DFT results

vapor-phase exchange reaction [Rh(acac)(cod)] + BCl3 → [Rh(cod)Cl] + BCl2OC(CH3)(CHC(CH3)(O)), acac: acetylacetonate, cod: 1,5-cyclooctadiene by PBE0-D3(BJ)//ωB97X-D3(BJ) (remark: not checked against measurements) → transition-state enthalpy at 298 K (relative to the separated reactants, singlet path, step 1 of 2) -7.8 kJ/mol
ligand-exchange reaction MoF5 + Al(N(CH3)2)3 → Mo(N(CH3)2)F4 + Al(N(CH3)2)2F in the gas phase by r2SCAN-D4//ωB97X-D3(BJ) (remark: not checked against measurements; a lower saddle may exist) → transition-state enthalpy at 298 K (relative to the separated reactants, doublet path, step 2 of 2) -194.2 kJ/mol
gas-phase reaction CpTa(CO)4 + HI → TaI(CO)4 + C5H6 by ωB97M-V//ωB97X-D3(BJ) (remark: this method missed its lab check on activation energies; DFT didn't confirm the whole path; part of the path wasn't followed, so the barrier may be higher) → transition-state enthalpy at 298 K (relative to the separated reactants, singlet path) 130.0 kJ/mol
exchange reaction InCl3(g) + SiF4(g) → InCl2F(g) + SiClF3(g) by ωB97M-V//ωB97X-D3(BJ) (remark: not checked against measurements; the saddle lies below the separated products; part of the path wasn't followed, so the barrier may be higher) → transition-state enthalpy at 298 K (relative to the separated reactants, singlet path) 54.7 kJ/mol
gas-phase N2H4 activation by MoI4 through oxidative addition to yield Mo(NH2)2I4 by PBE0-D3(BJ)//ωB97X-D3(BJ) (remark: the same calculation in ωB97M-V missed its lab check on activation energies; DFT didn't confirm the whole path; spin-contaminated) → transition-state enthalpy at 298 K (relative to the separated reactants, singlet path, step 1 of 2) -8.2 kJ/mol